DFT results

Compound	System	Functional	Remark	Result
non-crystalline Al2O3 layer over a non-crystalline InGa3Zn2O8 underlayer	Zn atom (bonded to 5 O at 1.99 to 2.19 Å; 1.2 Å from the defect's centre; 0.9 Å into the amorphous InGa3Zn2O8 from the interface) at a Ga vacancy with added H (charge 0; 1.5 Å into the amorphous InGa3Zn2O8 from the interface) in a stack	PBEsol ΔSCF on HSE06 geometries	atoms' shifts narrowly missed their lab check; one small model of the interface; includes a wider rearrangement of the stack; atoms move off their sites	zinc 2p binding energy minus its average over the interior of the amorphous InGa3Zn2O8 lacking the defect 0.28 eV; ΔE_init(Zn 2p) relative to the mean binding energy inside defect-free a-InGa3Zn2O8 0.01 eV; total minus initial-state Zn 2p BE shift, both measured from the mean line inside the amorphous InGa3Zn2O8 with the defect absent 0.27 eV
amorphous oxide of Ga and Zn in the atomic ratio 1:2	metal with a share of the trapped electrons at an O vacancy (charge 0)	r2SCAN ΔSCF	not checked against measurements; a learned potential made the glass; some sites include a lasting rearrangement of the glass	average Zn 2p binding energy shift for 24 sites occupied by Zn, with respect to the Zn average in the defect-free film 0.02 eV; minimum Zn 2p core-level shift (CLS) across 24 Zn sites, referenced to the mean Zn binding energy in the defect-free film -0.46 eV; maximum ΔE_B(Zn 2p) over 24 Zn-occupied sites, referenced to the mean for Zn in the defect-free film 0.54 eV; site-to-site variation (1σ) in the Zn 2p core-level shift across the 24 sites where the atom in question is Zn 0.26 eV; mean Zn 2p core-level binding-energy shift over the 4 sites bonded to 2 O (relative to the Zn mean in the defect-free film) 0.21 eV; mean Zn 2p core-level binding-energy shift over the 19 sites bonded to 3 O (relative to the Zn mean in the defect-free film) -0.03 eV
a-InGaZnO (In:Ga:Zn = 1:3:2)	Zn atom (with a share of the trapped electrons; neighbours O at 1.96, 2.02 and 2.10 Å; nearest metal Zn at 2.48 Å; 1.66 Å from the defect) at an O vacancy with one H 2.6 Å away (charge -1; as H on metal; the missing O was bonded to 1 Ga and 3 Zn; the metals nearest to the vacant site are Ga at 1.5 Å, Zn at 1.7 Å, Zn at 1.8 Å, Zn at 3.0 Å and Ga at 3.3 Å)	HSE06 ΔSCF on r2SCAN geometries	not checked against measurements; a learned potential made the glass; metals trap two of the electrons, and in HSE06 such forms are almost never as stable as charge +1; without the cell's charged background, about 0.2 eV higher per unit of positive charge	ΔBE(Zn 2p) relative to the Zn mean in the defect-free film -0.01 eV
a-InGaZnO (In:Ga:Zn = 2:1:3)	Zn atom (neighbours O at 1.96, 1.97 and 1.98 Å; H at 1.64 Å; nearest metal Zn at 2.73 Å; 1.64 Å from the defect) at an O vacancy holding two H (charge 0; as two H on metals; the missing O was bonded to 1 Ga and 3 Zn; nearest metals Zn at 1.9 Å, Zn at 2.0 Å, Zn at 2.5 Å, Ga at 3.2 Å and Zn at 3.3 Å)	HSE06 ΔSCF on r2SCAN geometries	not checked against measurements; a learned potential made the glass	ΔBE(Zn 2p) relative to the Zn mean in the defect-free film -0.12 eV
amorphous In-Ga-Zn oxide (In:Ga:Zn = 2:1:1)	metal with a share of the trapped electrons at an O vacancy holding one H (charge -1; with two electrons trapped on metals)	LAK ΔSCF on r2SCAN geometries	not checked against measurements; a learned potential made the glass; without the cell's charged background, about 0.2 eV higher per unit of positive charge; most sites may ionize in a larger cell; some sites aren't minima in HSE06; some sites include a lasting rearrangement of the glass; most sites are probably less stable than at charge +1	average Zn 2p binding energy shift for 5 sites occupied by Zn, with respect to the Zn average in the defect-free film 0.16 eV; minimum Zn 2p core-level shift (CLS) across 5 Zn sites, referenced to the mean Zn binding energy in the defect-free film -0.28 eV; maximum ΔE_B(Zn 2p) over 5 Zn-occupied sites, referenced to the mean for Zn in the defect-free film 0.39 eV
zincblende ZnS	pair made of substitutional Ag on the Zn site and a S-site vacancy (AgZn–VS), charge +1, atom: Zn with 3 S at 2.24 to 2.26 Å, 2.9 Å from the defect	HSE06 ΔSCF on r2SCAN geometries	such values missed their lab check, which had only other elements	Zn 2p core-level shift relative to the perfect crystal 1.12 eV
amorphous oxide of In and Zn in the atomic ratio 1:5	Zn atom (neighbours O at 1.94, 1.95 and 1.95 Å; H at 1.65 Å; nearest metal Zn at 2.85 Å; 1.65 Å from the defect) at an O vacancy holding two H (charge 0; as two H on metals; the missing O was bonded to 2 In and 2 Zn; nearest metals Zn at 2.1 Å, Zn at 2.1 Å, In at 2.2 Å, In at 2.8 Å and Zn at 3.2 Å)	LAK ΔSCF on r2SCAN geometries	not checked against measurements; a learned potential made the glass	ΔBE(Zn 2p) relative to the Zn mean in the defect-free film -0.12 eV
a-InGaZnO (In:Ga:Zn = 2:1:2)	Zn atom (neighbours O at 1.98, 2.00 and 2.00 Å; H at 1.65 Å; nearest metal In at 2.94 Å; 1.65 Å from the defect) at interstitial H (charge -1; as H on metal; nearest metals Zn at 1.7 Å, Ga at 2.0 Å, Zn at 2.0 Å, Ga at 3.1 Å and Zn at 3.2 Å)	LAK ΔSCF on r2SCAN geometries	not checked against measurements; a learned potential made the glass; usually not the lowest form at this charge; without the cell's charged background, about 0.2 eV higher per unit of positive charge	ΔBE(Zn 2p) relative to the Zn mean in the defect-free film 0.16 eV